Calculated properties

At the ωB97M-V//r2SCAN+rVV10 level, C$_{2}$H$_{6}$ adsorbed on α-cristobalite SiO$_{2}$(101) with 2.4 –OSi(CH3)3 and 2.4 –OH per nm² (not dissociated, surface concentration 0.61E14 cm-2) (remark: not checked against measurements; one of several forms of this termination) shows a binding energy to the surface (negative if bound) of -0.35 eV.